First-principles data

With PBEsol with the coupling to phonons, we obtain for V6OsPd (space group Pm-3, #200) a Sommerfeld coefficient γ of 15.19 mJ/(mol K²).
With PBEsol with the coupling to phonons, we obtain for Sc2MgTl (space group Fm-3m, #225) a Sommerfeld coefficient γ of 11.47 mJ/(mol K²).
Calculations on Ti2CO (space group R-3m) with PBEsol with the coupling to phonons yield a Sommerfeld coefficient γ of 5.46 mJ/(mol K²).
With PBEsol with the coupling to phonons, we obtain for In3Se4 (space group R-3m, #166) a Sommerfeld coefficient γ of 3.79 mJ/(mol K²).
Calculations on LiTi2In3 (space group P4/mmm) with PBEsol with the coupling to phonons yield a Sommerfeld coefficient γ of 10.43 mJ/(mol K²).
With PBEsol with the coupling to phonons, we obtain for Sc3AlB (space group Pm-3m, #221) a Sommerfeld coefficient γ of 25.68 mJ/(mol K²).
With PBEsol with the coupling to phonons, we obtain for LuSn2 (space group Cmcm, #63) a Sommerfeld coefficient γ of 4.35 mJ/(mol K²).
Calculations on SrCaPd2H4 (space group P4/mmm, #123) with PBEsol with the coupling to phonons yield a Sommerfeld coefficient γ of 6.44 mJ/(mol K²).
Calculations on MgRu2Si (space group Fm-3m, #225) with PBEsol with the coupling to phonons yield a Sommerfeld coefficient γ of 10.84 mJ/(mol K²).
With PBEsol with the coupling to phonons, we obtain for Sc2TcIn (space group P4/mmm, #123) a Sommerfeld coefficient γ of 14.62 mJ/(mol K²).
With PBEsol with the coupling to phonons, we obtain for Sc2GeB2 (space group P-6m2) a Sommerfeld coefficient γ of 11.85 mJ/(mol K²).
With PBEsol with the coupling to phonons, we obtain for Ba2SnSb2 (space group Immm, #71) a Sommerfeld coefficient γ of 9.20 mJ/(mol K²).